PBE+U gives orthorhombic LaLuCr2O6 (#26) a net spin moment of 0.00 μB per atom. DFT (PBE) predicts that orthorhombic Ta5WC6 (#65) (-1.5% uniaxial strain along [001], other dimensions held) has a ⟨dNN⟩ of 2.195 Å, a minimum first-shell coordination distance d_min of W of 2.195 Å and a first-shell W bond distance (max.) of 2.236 Å. AM05 predicts that Pb2ZrTiO6 (P4mm) has a computed band gap of 2.36 eV. DFT (PBEsol) gives rhombohedral Zn3GaAlO6 (#160) (+1.5% uniaxial strain along [0001]) an electron effective mass m* of 0.22 m_e. PET-OMAD-S (machine-learned potential) gives trigonal HfSi3C4 (#156) a ΔHf of -0.13 eV/atom. PBEsol+D3(BJ) gives orthorhombic PbSi2C3 (#44) (+2.4% uniaxial strain along [010]) (remark: doubtful) a hole eff. mass (directional harmonic avg.) of 0.904 m_e. DFT (PBEsol) gives cubic K2TlGaBr6 (#225) an atomic volume of 34.4 Å³ per atom. DFT (LDA) predicts that monoclinic Se3Cl2 (#14) (+2.4% uniaxial strain along [100]) has an atomic volume of 23.9 Å³ per atom. DFT (PBEsol) predicts that trigonal magnesium silicon nitride (#156) (remark: doubtful) has a hole eff. mass (directional harmonic avg.) of 0.961 m_e. DFT (PBE) predicts that YPdGaO4 (I4mm) has an atomic volume of 13.6 Å³ per atom. SevenNet-0 (machine-learned potential) gives cubic Ge2ZrTiO6 (#225) (remark: without LO-TO splitting) a highest Γ-point phonon frequency of 918 cm⁻¹. rev-vdW-DF2 predicts that α-molybdenum trioxide (#62) (+1% uniaxial strain along [100]) has an E(ε) − E(0) of -0.068 meV/atom and a stress along the uniaxial loading direction (positive for tension) of 0.232 GPa.